DFT (LDA) run on HfTiSe2Te2 [Pm], sheet, 1 layer (remark: doubtful: it includes the strain energy of another functional's geometry) finished: ΔHf = -0.91 eV per atom
DFT-r2SCAN run on TiTa₂VO₈ [P2/m] (remark: doubtful: it includes the strain energy of another functional's geometry) finished: ΔHf = -3.04 eV per atom
PBE+D3(BJ) run on InN (remark: doubtful: it includes the strain energy of another functional's geometry) finished: ΔHf = 0.00 eV per atom; vs experiment: formation enthalpy -0.0911 eV/atom (298 K)
PBE+rVV10L run on ordered Al₀.₆₂₅In₀.₃₇₅P₀.₇₅As₀.₂₅ [C2] (remark: doubtful: it includes the strain energy of another functional's geometry) finished: ΔHf = -0.41 eV per atom
LDA+SOC run on ordered W₀.₇₅Mo₀.₂₅SeTe [Pm] (remark: doubtful: it includes the strain energy of another functional's geometry) finished: ΔHf = -0.35 eV per atom
DFT-PBE run on MgZn₂O₃ [Cmc2₁] finished: ΔHf = -1.83 eV per atom
r²SCAN+D3(BJ) run on ordered KMg₀.₅Zn₀.₅F₃ [Fm3̄m] finished: ΔHf = -3.24 eV per atom
PET-OMat-S (machine-learned potential) run on Si₅C₃ [P4̄3m] finished: ΔHf = 0.14 eV per atom
DFT-PBE run on ordered LiTa₀.₅Nb₀.₅O₃ [R3] (remark: doubtful: it includes the strain energy of another functional's geometry) finished: ΔHf = -2.64 eV per atom
SevenNet-0 (machine-learned potential) run on ordered Ta₀.₅Nb₀.₅N [Imm2] finished: ΔHf = -1.02 eV per atom
PET-OMAD-S (machine-learned potential) run on ordered Al₀.₂₅Ga₀.₇₅P₀.₂₅Sb₀.₇₅ [Pm] finished: ΔHf = -0.15 eV per atom
MACE-MPA-0 (machine-learned potential) run on KTiZrSnO₆ [Cm] finished: ΔHf = -2.52 eV per atom
AM05 run on Pt₄Pd₂Si₃ [Amm2] finished: ΔHf = -0.72 eV per atom
DFT-PBEsol run on BaSrZrSnO₆ [Pmmm] finished: ΔHf = -2.88 eV per atom
DFT-PBEsol run on Zn3STe2 [P3m1] finished: ΔHf = -0.48 eV per atom
DFT (LDA) run on YSc₂AlN₄ [Pmm2] (remark: doubtful: it includes the strain energy of another functional's geometry) finished: ΔHf = -1.95 eV per atom